crystal  space group  method  remark  formation energy [eV/atom]
Cs₂LiInCl₆  #225  r2SCAN  -  -1.95
RuCuZn2  R-3m  vdW-DF3-opt2  doubtful: it includes the strain energy of another functional's geometry  0.02